First-principles data

When Mg₂CdZnO₄ (R3̄m) is calculated with DFT (LDA), the lowest optical phonon at the zone centre (negative if imaginary) is 102.3 cm⁻¹.

When RhSn2 (I4/mcm) is calculated with MACE-MPA-0 (machine-learned potential), the lowest optical phonon at the zone centre (negative if imaginary) is 83.76 cm⁻¹.